| Crystal | Case | Method | Remark | Result |
|---|---|---|---|---|
| perovskite CaTiO3 with 2 Bi for Ca and 1 Ca vacancy in 8 formula units | lowest arrangement found, stress-free, space group Pm, pseudocubic axes a ≤ b ≤ c, single domain at 0 K and fixed strain | r2SCAN+rVV10 with PBEsol's Born charges and ε∞ | this method missed its lab check; the perovskite cell's tilts and polarity may come from its cation order; the cell is polar, so this may be a frozen ferroelectric's response; r2SCAN+rVV10 overestimates undoped CaTiO3's permittivity | mean static permittivity 172; static permittivity along a 202; static permittivity along b 197; static permittivity along c 117 |
| P21/c Hf0.5Zr0.5O2 with 3.12% of the cations replaced by Ga and 3.12% by P | σ = 0, single SQS configuration, Hf15Zr15GaPO64 | LDA | - | mean static permittivity (at fixed strain) 18.2; lowest principal static permittivity (at fixed strain) 15.4; middle principal static permittivity (at fixed strain) 18.6; highest principal static permittivity (at fixed strain) 20.5 |
| P21/c Hf0.5Zr0.5O2 with 12.5% of the cations replaced by Sc and 6.25% by W | σ = 0, single SQS configuration, Hf13Zr13Sc4W2O64 | LDA | - | mean static permittivity (at fixed strain) 19.4; lowest principal static permittivity (at fixed strain) 15.7; middle principal static permittivity (at fixed strain) 20.2; highest principal static permittivity (at fixed strain) 22.3 |
| rock-salt SrO with 2 Be for Sr in 16 formula units | one quasi-random cell, stress-free, space group P-1, pseudocubic axes a ≤ b ≤ c, single domain at 0 K and fixed strain | LDA | the same calculation in r2SCAN+rVV10 missed its lab check | mean static permittivity 14.7; static permittivity along a 14.5; static permittivity along b 14.3; static permittivity along c 15.3 |
| Ruddlesden-Popper Sr5Ti4O13 with 1 Ba for Sr in 2 formula units | stress-free, space group P1, the ideal Ruddlesden-Popper cell's axes a ≤ b, single domain at 0 K and fixed strain | GGA-PBEsol | the same calculation in r2SCAN+rVV10 missed its lab check; a very soft mode makes the permittivity uncertain along one axis; functionals disagree over twofold along one direction; functionals disagree on whether it's polar; the cell is polar, so this may be a frozen ferroelectric's response | mean static permittivity 327; static permittivity along a 493; static permittivity along b 434; static permittivity along c 52.6 |
| anatase TiO2 with 2 Y for Ti and 1 W for Ti in 16 formula units | lowest arrangement found, stress-free, space group P1, the ideal anatase cell's axes a ≤ b, single domain at 0 K and fixed strain | LDA | the same calculation in r2SCAN+rVV10 missed its lab check; the cell is polar, so this may be a frozen ferroelectric's response | mean static permittivity 38.6; static permittivity along a 47.2; static permittivity along b 46.5; static permittivity along c 22.1 |
| nitrogen-doped polar orthorhombic Hf0.5Zr0.5O2 (space group Pca2_1), N on 3.12% of anion sites, compensating V_O on 1.56% of O sites | (111)-oriented film at 0% biaxial strain, single Hf16Zr16O61N2 special quasirandom structure | LDA | not checked against measurements | mean static permittivity (at fixed strain) 22.7; static permittivity normal to the film (at fixed strain) 22.7; mean optical permittivity 5.42; static permittivity along the long axis a (at fixed strain) 20.3; static permittivity along b (at fixed strain) 24.3; static permittivity along the polar axis c (at fixed strain) 23.6 |
| perovskite KNbO3 | (110) film at +2% biaxial strain, space group Cm, pseudocubic axes a ≤ b, single domain at 0 K and fixed strain | r2SCAN+rVV10 with PBEsol's Born charges and ε∞ | this method missed its lab check; functionals disagree over twofold along one direction; functionals give different space groups; the cell is polar, so this may be a frozen ferroelectric's response; one mode may be slightly unstable | mean static permittivity 32.2; static permittivity normal to the film 41.4; static permittivity along a 37.8; static permittivity along b 37.8; static permittivity along c 20.9 |
| a (101) superlattice of rutile TiO2 and ZrO2 | 1 and 3 cation planes in turn, stress-free, space group Pc, the ideal rutile cell's axes, single domain at 0 K and fixed strain | GGA-PBEsol | the same calculation in r2SCAN+rVV10 missed its lab check; the cell is polar, so this may be a frozen ferroelectric's response; undoped rutile TiO2 comes out much too soft | mean static permittivity 40.7; static permittivity normal to the layers 45.8; static permittivity along a 36.8; static permittivity along b 41.9; static permittivity along c 43.5 |
| tetragonal (P42/nmc) Hf0.5Zr0.5O2 with Y on 3.12% of the cation sites and P on 3.12% of the cation sites | stress-free, one quasi-random Hf15Zr15YPO64 cell | GGA-PBEsol | the same calculation in r2SCAN+rVV10 missed its lab check; linear only in small fields; functionals disagree widely | mean static permittivity (at fixed strain) 51.1; lowest principal static permittivity (at fixed strain) 24.7; middle principal static permittivity (at fixed strain) 57.2; highest principal static permittivity (at fixed strain) 71.3 |
| perovskite BaTiO3 with 2 Ca for Ba and 2 Zr for Ti in 8 formula units | one quasi-random cell, stress-free, space group Cm, pseudocubic axes a ≤ b ≤ c, single domain at 0 K and fixed strain | r2SCAN+rVV10 with PBEsol's Born charges and ε∞ | this method missed its lab check; functionals disagree over twofold along one direction; the cell is polar, so this may be a frozen ferroelectric's response; its symmetry isn't settled | mean static permittivity 47.8; static permittivity along a 58.5; static permittivity along b 58.5; static permittivity along c 26.4 |
| polar orthorhombic (Pca21) HfO2 with Ba on 6.25% of the cation sites and compensating vacancies on 3.12% of the O sites | (111)-oriented film at -2% biaxial strain, single Hf30Ba2O62 special quasirandom structure | GGA-PBEsol | not checked against measurements | mean static permittivity (at fixed strain) 23.1; static permittivity normal to the film (at fixed strain) 27.2; mean optical permittivity 5.10; static permittivity along the long axis a (at fixed strain) 21.0; static permittivity along b (at fixed strain) 22.1; static permittivity along the polar axis c (at fixed strain) 26.1 |
| polar orthorhombic (Pca21) ZrO2 with Nd on 6.25% of the cation sites and compensating vacancies on 1.56% of the O sites | (001)-oriented film at 0% biaxial strain, single Zr30Nd2O63 special quasirandom structure | LDA | not checked against measurements | mean static permittivity (at fixed strain) 25.4; static permittivity normal to the film (at fixed strain) 28.0; mean optical permittivity 5.43; static permittivity along the long axis a (at fixed strain) 21.5; static permittivity along b (at fixed strain) 26.9; static permittivity along the polar axis c (at fixed strain) 28.0 |
| P21/c ZrO2 with 6.25% of the cations replaced by Sr and 12.5% by Nb | σ = 0, single SQS configuration, Zr26Nb4Sr2O64 | GGA-PBEsol | - | mean static permittivity (at fixed strain) 22.6; lowest principal static permittivity (at fixed strain) 17.9; middle principal static permittivity (at fixed strain) 24.0; highest principal static permittivity (at fixed strain) 25.9 |
| tetragonal (P42/nmc) phase of Hf0.5Zr0.5O2 doped with Ba on 6.25% of cation sites, with 3.12% of the O sites vacant for charge compensation | in-plane lattice fixed to the polar phase's (111) plane at 0% biaxial strain, most stable orientation of this phase, one Hf15Zr15Ba2O62 special quasirandom structure | r2SCAN+rVV10 | this method missed its lab check; the tetragonal cell is distorted, and is tetragonal only on average | mean static permittivity (at fixed strain) 29.6; static permittivity normal to the film (at fixed strain, with its fourfold axis at about 55° to the film's normal) 28.6; lowest principal static permittivity (at fixed strain) 23.9; middle principal static permittivity (at fixed strain) 29.3; highest principal static permittivity (at fixed strain) 35.6 |
| perovskite phase of NaTaO3 | (110) thin film, 0% in-plane biaxial strain, P-1, pseudocubic setting with a ≤ b, single domain, clamped cell, 0 K | LDA | the same calculation in r2SCAN+rVV10 missed its lab check; the soft mode is very sensitive to the pseudopotentials | mean static permittivity 113; static permittivity normal to the film 115; static permittivity along a 109; static permittivity along b 116; static permittivity along c 114 |
| a (111) superlattice of perovskite BaTiO3 and BaSnO3 | 2 and 2 cation planes in turn, stress-free, space group R-3m, pseudocubic axes a ≤ b ≤ c, single domain at 0 K and fixed strain | GGA-PBEsol | the same calculation in r2SCAN+rVV10 missed its lab check | mean static permittivity 550; static permittivity normal to the layers 44.6; static permittivity along a 550; static permittivity along b 550; static permittivity along c 550 |
| tetragonal (P42/nmc) HfO2 with La on 12.5% of the cation sites and compensating vacancies on 3.12% of the O sites, with the dopants filling adjacent cation planes in turn, normal to the polar phase's c axis | stress-free, Hf28La4O62 cell | r2SCAN+rVV10 | this method missed its lab check; the tetragonal cell is distorted, and is tetragonal only on average; the cell is held, and may deform if free; the atoms moved further after the cell was relaxed, which leaves some stress | mean static permittivity (at fixed strain) 38.2; lowest principal static permittivity (at fixed strain) 26.7; middle principal static permittivity (at fixed strain) 34.3; highest principal static permittivity (at fixed strain) 53.7 |
| tetragonal (P42/nmc) ZrO2 with Sn on 6.25% of the cation sites | clamped to the polar phase's (001) plane at 0% biaxial strain, in its own lowest orientation, one quasi-random Zr30Sn2O64 cell | GGA-PBEsol | the same calculation in r2SCAN+rVV10 missed its lab check | mean static permittivity (at fixed strain) 59.8; static permittivity normal to the film (at fixed strain, with its fourfold axis in the film's plane) 83.5; lowest principal static permittivity (at fixed strain) 19.4; middle principal static permittivity (at fixed strain) 68.4; highest principal static permittivity (at fixed strain) 91.6 |
| polar orthorhombic (Pca21) ZrO2 with Tm on 6.25% of the cation sites and compensating vacancies on 1.56% of the O sites | σ = 0, single SQS configuration, Zr30Tm2O63 | HSE06 | - | mean static permittivity (at fixed strain) 24.9; static permittivity along the long axis a (at fixed strain) 20.8; static permittivity along b (at fixed strain) 26.2; static permittivity along the polar axis c (at fixed strain) 27.7 |
| TiO2:P (rutile, 4 P_Ti and 1 V_Ti in 16 formula units) | lowest-energy configuration found, relaxed to zero stress, space group P1, ideal rutile axes with a ≤ b, single domain at 0 K and constant strain | GGA-PBEsol | the same calculation in r2SCAN+rVV10 missed its lab check; the rutile cell can't hold a distortion that may lower it; the cell is polar, so this may be a frozen ferroelectric's response; undoped rutile TiO2 comes out much too soft | mean static permittivity 34.3; static permittivity along a 34.9; static permittivity along b 34.5; static permittivity along c 33.6 |
| perovskite phase of GdScO3 | (111)-oriented film under -2% biaxial strain, space group P21/c, pseudocubic axes with a ≤ b ≤ c, single domain, 0 K, constant strain | LDA | not checked against measurements | mean static permittivity 23.6; static permittivity normal to the film 23.8; static permittivity along a 24.7; static permittivity along b 23.0; static permittivity along c 23.0 |
| perovskite cell of 8 BaTiO3 units with 1 of its titanium atoms replaced by silicon | stress-free, space group Cm, pseudocubic axes a ≤ b ≤ c, single domain at 0 K and fixed strain | r2SCAN+rVV10 with PBEsol's Born charges and ε∞ | this method missed its lab check; functionals give different forms of the perovskite cell; functionals disagree over twofold along one direction; functionals disagree on how polar it is; the cell is polar, so this may be a frozen ferroelectric's response | mean static permittivity 38.7; static permittivity along a 65.8; static permittivity along b 25.1; static permittivity along c 25.1 |
| Mg-doped, O-deficient Pca2_1 HfO2 with Mg on 3.12% of cation sites and O vacancies on 1.56% (charge-compensating) plus 1.56% (uncompensated) of the O sites | σ = 0, single SQS configuration, Hf31MgO62 | r2SCAN+rVV10 | not checked against measurements | mean static permittivity (at fixed strain) 20.9; mean optical permittivity 4.82; static permittivity along the long axis a (at fixed strain) 18.4; static permittivity along b (at fixed strain) 22.3; static permittivity along the polar axis c (at fixed strain) 21.9 |
| perovskite CaTiO3 with 1 In for Ti and 1 Ta for Ti in 8 formula units | lowest arrangement found, stress-free, space group P1, pseudocubic axes a ≤ b ≤ c, single domain at 0 K and fixed strain | LDA | the same calculation in r2SCAN+rVV10 missed its lab check; the cell is polar, so this may be a frozen ferroelectric's response; r2SCAN+rVV10 overestimates undoped CaTiO3's permittivity | mean static permittivity 138; static permittivity along a 138; static permittivity along b 184; static permittivity along c 91.4 |
| P21/c Hf0.5Zr0.5O2 with 12.5% of the cations replaced by Al and 6.25% by Mo | σ = 0, single SQS configuration, Hf13Zr13Al4Mo2O64 | r2SCAN+rVV10 | - | mean static permittivity (at fixed strain) 21.7; lowest principal static permittivity (at fixed strain) 15.6; middle principal static permittivity (at fixed strain) 21.0; highest principal static permittivity (at fixed strain) 28.5 |
| NaCl-type MgO with 4 B on Mg sites and 2 vacant Mg sites in 16 formula units | lowest-energy config. found, zero-stress cell, s.g. Cm, pc axes a ≤ b ≤ c, monodomain, const. strain, 0 K | r2SCAN+rVV10 with PBEsol's Born charges and ε∞ | this method missed its lab check; the rock-salt cell is partly reconstructed; r2SCAN+rVV10 misses the rise in permittivity seen in real (Be,Mg)O films | mean static permittivity 7.40; static permittivity along a 7.29; static permittivity along b 7.29; static permittivity along c 7.61 |
| P42/nmc tetragonal Hf0.25Zr0.75O2 containing 6.25% silicon on the metal sites | σ = 0, single SQS configuration, Zr23Hf7Si2O64 | r²SCAN | the same calculation in r2SCAN+rVV10 missed its lab check; the tetragonal cell is distorted, and is tetragonal only on average | mean static permittivity (at fixed strain) 38.0; lowest principal static permittivity (at fixed strain) 19.5; middle principal static permittivity (at fixed strain) 44.2; highest principal static permittivity (at fixed strain) 50.4 |
| polar orthorhombic (Pca21) ZrO2 with Y on 6.25% of the cation sites and Mo on 3.12% of the cation sites | σ = 0, single SQS configuration, Zr29Y2MoO64 | GGA-PBEsol | - | mean static permittivity (at fixed strain) 27.8; static permittivity along the long axis a (at fixed strain) 23.4; static permittivity along b (at fixed strain) 30.7; static permittivity along the polar axis c (at fixed strain) 29.5 |
| polar orthorhombic (Pca21) Hf0.5Zr0.5O2 with Ba on 3.12% of the cation sites and W on 3.12% of the cation sites | σ = 0, single SQS configuration, Hf15Zr15BaWO64 | r²SCAN | - | mean static permittivity (at fixed strain) 26.5; static permittivity along the long axis a (at fixed strain) 22.1; static permittivity along b (at fixed strain) 29.4; static permittivity along the polar axis c (at fixed strain) 28.1 |
| perovskite CaTiO3 with 1 Zn for Ti and 2 Nb for Ti in 8 formula units | lowest arrangement found, stress-free, space group P1, pseudocubic axes a ≤ b ≤ c, single domain at 0 K and fixed strain | LDA | the same calculation in r2SCAN+rVV10 missed its lab check; the cell is polar, so this may be a frozen ferroelectric's response; r2SCAN+rVV10 overestimates undoped CaTiO3's permittivity | mean static permittivity 137; static permittivity along a 146; static permittivity along b 187; static permittivity along c 76.9 |
| polar orthorhombic (Pca21) HfO2 with La on 12.5% of the cation sites and Mo on 6.25% of the cation sites | σ = 0, single SQS configuration, Hf26La4Mo2O64 | GGA-PBEsol | - | mean static permittivity (at fixed strain) 26.9; static permittivity along the long axis a (at fixed strain) 21.9; static permittivity along b (at fixed strain) 31.0; static permittivity along the polar axis c (at fixed strain) 27.9 |